PET-OMat-S (machine-learned potential) gives TaNbWRu$_3$ (Pm, no. 6) a bulk modulus B of 251 GPa.
GGA-PBEsol predicts that ScCuOS (P4/nmm, no. 129) (at 5 GPa) has a V/N of 12.6 A^3/atom.
DFT-LDA gives HfScZn$_2$ (Fm$\bar{3}$m, no. 225) an electronic density of states near the Fermi level (within about 0.2 eV) of 0.923 states/eV per atom and a mean Fermi speed of 2.493 10⁵ m/s.
GGA-PBEsol predicts that ZnSiN2 (R-3m) (+1.6% uniaxial strain along [0001]) has a strain averaged over the two transverse directions of -0.223 %.
r²SCAN gives VFe$_2$Ni (P4/mmm, no. 123) (at 2.5 GPa) (remark: doubtful) a V/N of 11.5 A^3/atom.
PET-OMat-S (machine-learned potential) gives InGa$_4$As$_5$ (I$\bar{4}$m2, no. 119) a wavenumber of the lowest-lying optical phonon at the Brillouin zone centre (negative if imaginary) of 45.91 1/cm.
vdW-DF2 gives SrCaTi$_2$N$_4$ (P4mm, no. 99) (remark: doubtful) a conduction-band effective mass of 0.34 mₑ.
GAM gives Hf$_2$Cl$_4$IBr$_3$ (P1, no. 1) (remark: doubtful) a directionally averaged hole effective mass (harmonic mean) of 2.739 mₑ.